Computed values

| crystal | space group | system | method | remark | result |
|---|---|---|---|---|---|
| zinc-blende GaAs | F-43m | As on Ga's site next to interstitial H, charge 0, spin 1/2, about C3v symmetry, nucleus: H with 1 As at 1.56 Å, part of the defect, 2.83 Å from the atom with the most spin | HSE06 | this charge is never the stable one | isotropic ¹H hyperfine coupling a -8.49 MHz; axial ¹H hyperfine coupling b (A∥ = a + 2b) 0.67 MHz; net spin on the atom (in its Voronoi cell) 0.003 electrons; net s spin on the atom (in its PAW sphere) -0.002 electrons |
| hexagonal lanthanum sesquioxide | P-3m1 | complex of Ge substituting for La and H in an interstitial position, charge +1, spin 1/2, about Cs symmetry, nucleus: H with 1 O at 0.98 Å and 4 La at 2.88 to 2.91 Å, part of the defect, 2.31 Å from the atom with the most spin | HSE06 | this charge is never the stable one | isotropic ¹H hyperfine coupling a -4.44 MHz; axial ¹H hyperfine coupling b (A∥ = a + 2b) 11.6 MHz; net spin on the atom (in its Voronoi cell) 0.104 electrons; net s spin on the atom (in its PAW sphere) -0.001 electrons; net p spin on the atom (in its PAW sphere) 0.005 electrons |
| theta-aluminum(III) oxide | - | complex of Si substituting for Al and H in an interstitial position, charge +1, spin 1/2, on the Al site with 4 O at a mean 1.77 Å, about C1 symmetry, nucleus: H with 1 O at 1.41 Å, part of the defect and with the most spin | HSE06 | this charge is never the stable one | isotropic ¹H hyperfine coupling a 731 MHz; axial ¹H hyperfine coupling b (A∥ = a + 2b) 14.7 MHz; net spin on the atom (in its Voronoi cell) 0.470 electrons; net s spin on the atom (in its PAW sphere) 0.189 electrons; net p spin on the atom (in its PAW sphere) 0.011 electrons |